Within PBEsol, the Fe_Ni defect in MnPd6Ni (P4/mmm) (1 in 4) is found to have a density of states within about 0.4 eV of the Fermi level of 1.200 states/eV per atom, a spin polarisation near the Fermi level of -18.39 %, a net spin moment of the cell of 26.67 μB and a largest spin moment on one atom of 3.922 μB.

Within PBEsol, the neutral V_Mg defect in MgLaCu2Si2 (C2/m) (24-atom cell) (remark: doubtful: it relaxed to a cell whose proportions differ from the given one's by over 8%) is found to have a density of states within about 0.4 eV of the Fermi level of 0.445 states/eV per atom.

The Zn_Al defect in Y3Ni6Al2 (Im-3m) (1 in 8) was studied in HSE06, where its density of states within about 0.4 eV of the Fermi level equals 0.411 states/eV per atom.

A neutral Si vacancy (site 3 of 3) in NbSi7C8 (P-4m2) (64-atom cell) was studied in r²SCAN+D3(BJ)-ATM+SOC, where its density of states within about 0.4 eV of the Fermi level equals 0.079 states/eV per atom.

Within PBEsol, SrRuP2O8 (C2/m) is found to have a density of states within about 0.4 eV of the Fermi level of 0.237 states/eV per atom, a spin polarisation near the Fermi level of -70.88 % and a largest spin moment on one atom of 1.149 μB.

Within HSE06, Sc7WSi16 (Cc) (far pair) is found to have a density of states within about 0.4 eV of the Fermi level of 0.254 states/eV per atom.

Within r²SCAN+D3(BJ), the neutral V_N defect in anti-ReO3-type sodium nitride (32-atom cell) is found to have a density of states within about 0.4 eV of the Fermi level of 0.212 states/eV per atom.

Within rMS-RPBEl, K2NbRuO6 (Fm-3m) is found to have a density of states within about 0.4 eV of the Fermi level of 0.464 states/eV per atom.

Within PBEsol, Sc5SiSe4 (I4/m) is found to have a density of states within about 0.4 eV of the Fermi level of 0.461 states/eV per atom, a shear modulus (Hill average) of 51.39 GPa, a Young's modulus (Hill average) of 128.9 GPa, an elastic constant C11 of 180.1 GPa, an elastic constant C12 of 49.74 GPa and an elastic constant C13 of 26.92 GPa.

Within PBEsol, a neutral Al-on-Ba antisite in BaAu2GaAl (I-4m2) (25-atom cell) is found to have a density of states within about 0.4 eV of the Fermi level of 0.477 states/eV per atom.

SrPd2InSi (P4/nmm) was studied in HSE06, where its density of states within about 0.4 eV of the Fermi level equals 0.440 states/eV per atom.

Within PBEsol, the Zr_Y defect in Mg3Y3RhCuZn (P3) (1 in 9) is found to have a density of states within about 0.4 eV of the Fermi level of 0.775 states/eV per atom.